First-principles data

hexagonal AcHCl2 (P6_3/mmc) by HSE06 -> V/N 28.3 Å3/atom
trigonal RbKNaSb (P-3m1) by HSEsol -> E_f -0.49 eV/atom
trigonal Cs2RbCl3 (P-3m1) by r²SCAN+rVV10 -> V/N 32.7 Å3/atom
monoclinic Na2CoO3 (C2/m) by r²SCAN -> V/N 10.0 Å3/atom
orthorhombic BaThTi2O6 (Pmc2_1) by r²SCAN+U -> E_f -3.48 eV/atom
tetragonal Ca2BiF7 (I4/mmm) by HSE06 -> computed bandgap 5.94 eV
hexagonal NaBeSb (P6_3/mmc) by r²SCAN -> density 3.68 g cm⁻³, energy relative to the most stable decomposition products 3 meV/atom, crystal binding energy relative to isolated atoms 2.78 eV/atom; vs measured: density = 3.71 g/cm³ (Ni2In type, directly measured density)
V2N (Pnma) by r²SCAN -> total magnetic moment per atom 0.00 Bohr magnetons per atom
rhombohedral W4Re2BC4 (R-3m), NSP calculation by r²SCAN -> V/N 10.8 Å3/atom
NaV4O8 (Pm) by r²SCAN+U -> E_f -2.36 eV/atom
triclinic Li3CuSbO5 (P-1) by r²SCAN -> computed min. direct gap 1.28 eV
hexagonal TlVCl3 (P6_3/mmc) by r²SCANh -> computed bandgap 3.27 eV